Computed values

compound  case  functional  remark  thermodynamic transition level ε(+3/0) relative to the valence band maximum of amorphous Al2O3 [eV]
O vacancy with 2 N in place of 2 O beside it near the interface of amorphous Al2O3 on amorphous SiO2  in the amorphous Al2O3, 0.6 Å away from interface 1  r²SCAN  one site in one model; the glass itself may hold the carrier; involves a charge at which two N have bonded as N2 or its anion; the defect moves or rebonds away from this site; includes a wider rearrangement of the stack; an unsure charge correction; the same calculation in HSE06 missed its lab check  0.80